Simulation summary

| compound | symmetry | functional | result |
|---|---|---|---|
| In2Te2Se | Cc | r2SCAN+rVV10 | elastic constant C44 7.3 GPa; elastic constant C55 11.1 GPa; elastic constant C66 16.8 GPa; elastic constant C15 4.4 GPa; elastic constant C25 -5.0 GPa; elastic constant C35 -1.8 GPa |
| LaAu2Al5 | Immm | DFT (r2SCAN) | elastic constant C11 165 GPa; elastic constant C12 71.2 GPa; elastic constant C13 61.2 GPa; elastic constant C22 169 GPa; elastic constant C23 65.5 GPa; elastic constant C33 191 GPa |
| Mg2In2Bi3 | P-1 | r2SCAN+rVV10 | elastic constant C45 -2.3 GPa; elastic constant C46 -0.2 GPa; elastic constant C56 1.3 GPa |
| Zn2NiTa2O8 | C2/c | r2SCAN+U | elastic constant C11 212 GPa; elastic constant C12 121 GPa; elastic constant C13 83.0 GPa; elastic constant C22 287 GPa; elastic constant C23 128 GPa; elastic constant C33 271 GPa |